Calculated properties

Crystal & Space group & Case & Functional & a-axis lattice thermal conductivity of a single 100 nm grain [W/m·K] & Single-grain lattice thermal conductivity κ$_l$ (b axis, 100 nm grain) [W/m·K] & κ$_L$ along c in a single 100 nm grain [W/m·K] \\
\hline
PbS & Pnma, No. 62 & at T = 300 K & r²SCAN+rVV10 & 0.70 & 2.0 & 1.9 \\
PrMnGeO5 & P-1 & at 300 K & r²SCAN+U & 3.1 & 3.5 & 3.8 \\
Cs$_2$NaVO$_4$ & P2$_1$/m, No. 11 & at T = 300 K & r2SCAN & 0.75 & 0.87 & 0.67 \\
CdBeTe$_2$ & Pna2$_1$, No. 33 & at T = 300 K & r²SCAN+rVV10 & 2.1 & 2.7 & 2.4 \\
Ce$_3$CuGeS$_7$ & P6$_3$, No. 173 & at T = 300 K & r2SCAN & 1.3 & 1.3 & 1.8 \\
La$_2$Br$_5$ & P2$_1$/m, No. 11 & at T = 600 K & r²SCAN+rVV10 & 0.47 & 0.86 & 0.60 \\
BaGa$_2$Te$_2$S$_2$ & Cccm, No. 66 & at T = 600 K & r²SCAN+rVV10 & 1.0 & 0.54 & 0.43 \\
IrSiTe & P21/c & at 600 K & r2SCAN & 6.4 & 8.3 & 7.3 \\
colquiriite-type LiSrAlF$_6$ & - & at T = 300 K & r2SCAN & 1.9 & 1.9 & 2.1 \\
La$_2$GaN$_3$ & C2/c, No. 15 & at T = 300 K & r2SCAN & 2.0 & 1.9 & 2.2 \\
TiVO$_3$ & R3c, No. 161 & at T = 300 K & r²SCAN+U & 9.1 & 9.1 & 11 \\
Gd$_2$CF$_2$ & P$\bar{3}$m1, No. 164 & at T = 300 K & r2SCAN & 4.8 & 4.8 & 3.0 \\